Simulation summary

compound & system & theory & remark & energy referenced to the polar Pca21 structure [meV per formula unit] \\
\hline
P42/nmc tetragonal HfO2 containing 6.25% lanthanum and 3.12% molybdenum on the metal sites & no applied stress, one SQS realization with cell contents Hf29La2MoO64 & LDA & the same calculation in r2SCAN+rVV10 missed its lab check; the tetragonal cell is distorted, and is tetragonal only on average & 13.8 \\
antipolar orthorhombic (Pbca) ZrO2 with Ca on 3.12% of the cation sites, compensating vacancies on 1.56% of the O sites and uncompensated vacancies on 1.56% of the O sites & stress-free, one quasi-random Zr31CaO62 cell & HSE06 on r2SCAN+rVV10 geometries & not checked against measurements & -5.1 \\
aluminum- and titanium-doped HfO2 in the nonpolar Pbcn o-phase (12.5% and 6.25% of cation sites, respectively) with a compensating oxygen deficiency of 3.12% of the O sites & no applied stress, one SQS realization with cell contents Hf26Al4Ti2O62 & r2SCAN+rVV10 & not checked against measurements; the polar phase is strongly distorted & 14.4 \\
ZrO2 (tetragonal, P42/nmc) with [La] = 6.25% of cation sites, compensating [V_O] = 1.56% of O sites and the dopants filling consecutive cation planes normal to the FE-phase b axis one by one & no external stress, supercell composition Zr30La2O63 & LDA & the same calculation in r2SCAN+rVV10 missed its lab check & -12.5 \\
tetragonal (P42/nmc) HfO2 with Al on 6.25% of the cation sites, Si on 3.12% of the cation sites and compensating vacancies on 1.56% of the O sites & stress-free, one quasi-random Hf29Al2SiO63 cell & HSE06 on r2SCAN+rVV10 geometries & the same calculation in r2SCAN+rVV10 missed its lab check; the tetragonal cell is distorted, and is tetragonal only on average & -34.8 \\
Fe-substituted m-phase HfO2 (P21/c) with a Fe cation fraction of 6.25% and a compensating O-vacancy fraction of 1.56% & no applied stress, one SQS realization with cell contents Hf30Fe2O63 & HSE06 on r2SCAN+rVV10 geometries & not checked against measurements & -74.0 \\
tetragonal P42/nmc phase of HfO2 in which zirconium replaces 50% of the cations and fills consecutive cation planes normal to the polar phase's a axis one at a time & no external stress, supercell composition Hf16Zr16O64 & PBEsol & the same calculation in r2SCAN+rVV10 missed its lab check & 50.6 \\
non-polar orthorhombic (Pbcn) HfO2 with Al on 6.25% of the cation sites, Sc on 6.25% of the cation sites and compensating vacancies on 3.12% of the O sites & stress-free, one quasi-random Hf28Al2Sc2O62 cell & PBEsol & not checked against measurements & 45.2 \\
antipolar orthorhombic (Pbca) HfO2 with Y on 12.5% of the cation sites and compensating vacancies on 3.12% of the O sites, with the dopants filling adjacent cation planes in turn, normal to the polar phase's a axis & no external stress, supercell composition Hf28Y4O62 & r2SCAN+rVV10 & not checked against measurements & -9.2 \\
aluminum and gadolinium co-doped monoclinic HfO2 (P21/c) on 3.12% and 3.12% of cation sites respectively, with 1.56% of O sites vacant for charge compensation & no applied stress, one SQS realization with cell contents Hf30AlGdO63 & r2SCAN+rVV10 & not checked against measurements & -43.1 \\
antipolar orthorhombic (Pbca) Hf0.5Zr0.5O2 doped with 6.25 cat.% Gd, charge-compensated by oxygen vacancies on 1.56% of the O sites & no applied stress, one SQS realization with cell contents Hf15Zr15Gd2O63 & PBEsol & not checked against measurements & -9.6 \\
antipolar o-Hf0.25Zr0.75O2 (Pbca) with uncompensated V_O on 1.56% of O sites & no applied stress, one SQS realization with cell contents Zr24Hf8O63 & r2SCAN & not checked against measurements & -12.5 \\